First-principles data

| Crystal | Symmetry | System | Method | Remark | Result |
|---|---|---|---|---|---|
| Ba4PdP2 | I-42d | at 600 K | r2SCAN+rVV10 | - | cubic-to-harmonic force ratio in percent at classical thermal displacements 28; four-phonon scattering as a percentage of all scattering of heat-carrying phonons 16; wave-like tunneling share of κ_L in percent 27 |
| B2 ScZn | Pm-3m | - | r2SCAN meta-GGA | - | maximum phonon frequency 252 1/cm; centroid of the phonon DOS 154 1/cm; equivalent Debye temperature for the first phonon frequency moment 295 K; maximum phonon gap 0 1/cm; vibrational energy at 0 K 28.6 meV/atom; c_V(298 K) 0.429 kJ/(kg K) |
| PtSc6O12 | R-3 | - | r2SCAN meta-GGA | without LO-TO splitting | highest phonon wavenumber at q = 0 (without LO–TO splitting) 689 1/cm |
| cesium molybdenyl iodate | Pna21 | - | r2SCAN meta-GGA | - | Raman shift of the strongest line 945 1/cm; strongest Raman peak area as % of total spectral area 10; absolute Raman efficiency of the dominant peak 520 ×10⁻⁹ per cm per sr; total Raman scattering efficiency 5300 ×10⁻⁹ per cm per sr; average electronic dielectric constant 3.78 |